r2SCAN predicts that SrPd3As (P4/nmm) has an absorptive part of the interband relative permittivity at 0.5 eV of 36, an absorptive part of the interband relative permittivity at 0.75 eV of 23, an absorptive part of the interband relative permittivity at 1 eV of 24, an absorptive part of the interband relative permittivity at 1.25 eV of 20, an absorptive part of the interband relative permittivity at 1.5 eV of 23 and an absorptive part of the interband relative permittivity at 2 eV of 17.

r2SCAN gives La2Ni4AuSi3 (P-4m2) an absorptive part of the interband relative permittivity at 0.5 eV of 70, an absorptive part of the interband relative permittivity at 0.75 eV of 37, an absorptive part of the interband relative permittivity at 1 eV of 28, an absorptive part of the interband relative permittivity at 1.25 eV of 17, an absorptive part of the interband relative permittivity at 1.5 eV of 16 and an absorptive part of the interband relative permittivity at 2 eV of 19.

r2SCAN gives Pd5In2Sn (I4/mmm) an absorptive part of the interband relative permittivity at 3 eV of 8.8 and an absorptive part of the interband relative permittivity at 5 eV of 7.0.

r2SCAN predicts that Ca3LaIn2 (Pmc21) has an absorptive part of the interband relative permittivity at 3 eV of 7.2 and an absorptive part of the interband relative permittivity at 5 eV of 4.3.

r2SCAN gives Sc3Hf4NbN8 (R-3m) an absorptive part of the interband relative permittivity at 3 eV of 2.2 and an absorptive part of the interband relative permittivity at 5 eV of 4.0.

r2SCAN gives Ca2Pd2Zn3 (C2/m) an absorptive part of the interband relative permittivity at 0.5 eV of 79, an absorptive part of the interband relative permittivity at 0.75 eV of 55, an absorptive part of the interband relative permittivity at 1 eV of 40, an absorptive part of the interband relative permittivity at 1.25 eV of 24, an absorptive part of the interband relative permittivity at 1.5 eV of 15 and an absorptive part of the interband relative permittivity at 2 eV of 7.4.

r2SCAN gives CaPd2As2 (P4/mmm) an absorptive part of the interband relative permittivity at 0.5 eV of 73, an absorptive part of the interband relative permittivity at 0.75 eV of 26, an absorptive part of the interband relative permittivity at 1 eV of 16, an absorptive part of the interband relative permittivity at 1.25 eV of 14, an absorptive part of the interband relative permittivity at 1.5 eV of 12 and an absorptive part of the interband relative permittivity at 2 eV of 12.

r2SCAN predicts that Ti2CrCo (P4/mmm) has an absorptive part of the interband relative permittivity at 3 eV of 22 and an absorptive part of the interband relative permittivity at 5 eV of 10.